First-principles data

formula	symmetry	case	functional	remark	result	experiment
ordered Hf0.5Zr0.5Se2	R-3m, #166	(11-20)-oriented surface, 7.5-Å-thick slab	DFT (PBE)	-	work function Φ 4.82 eV	-
TaNbC2	R-3m	(11-20) surface, 4.7 Å film	r2SCAN+SOC	-	density of states within about 0.2 eV of the Fermi energy 0.493 states/eV per atom	-
ordered Si0.5Ge0.25Sn0.25	R3m, #160	Al_Si (next to 1 Ge and 3 Sn), site fraction 1/14	DFT (r2SCAN)	-	cell length a 4.082 Å; c 20.28 Å; doped-site bond distance d_avg, averaged over the 4 nearest neighbours 2.556 Å; volume change per atom 0.533 %	-
iridium platinum germanide IrPtGe2	Pmn21, #31	-	SevenNet-0 (machine-learned potential)	-	ΔEf -0.43 eV atom⁻¹	-
ordered Sn0.5Si0.25Ge0.25	Imm2, #44	-	revPBE	doubtful: it includes the strain energy of another functional's geometry	ΔEf 0.12 eV atom⁻¹	-
tetragonal LaC2	-	(001)-oriented surface, 9.8-Å-thick slab	DFT (LDA)	-	theoretical VBM–CBM gap 0.00 eV	bulk LaC2 (tI6 (CaC2 type), I4/mmm): band gap = 0 eV (a metal, no gap)
ZnSiN2	R3m, #160	Ga_Si, 1 in every 7, with -1.6% equibiaxial strain parallel to (0001) in the ordered crystal's frame	DFT (PBE)	-	substitution energy 0.96 eV	-
rock-salt LiCl	Fm-3m	(110) surface, 9.1 Å film	RPBE	-	ionization potential 6.64 eV	-
sodium platinum selenide NaPt2Se3	P63mc, #186	neutral Na_Pt (6-fold site), 24-site supercell, all Δμ = 0 relative to the elemental phases	DFT (PBE)	doubtful: it includes the strain energy of another functional's geometry	formation energy E_f 1.59 eV	-
SnGeC2	-	sheet	hybrid DFT (HSE06)	-	theoretical VBM–CBM gap 2.58 eV	-
B20 PtAl	P213	Pb substituting for Al, 1 in 16	DFT (PBEsol)	-	substitution energy 2.96 eV	-
ordered Rb0.5K0.5H	R-3m, #166	(11-20)-oriented surface, 6.2-Å-thick slab	HSE06+D3(BJ)	-	theoretical direct band gap 3.063 eV	-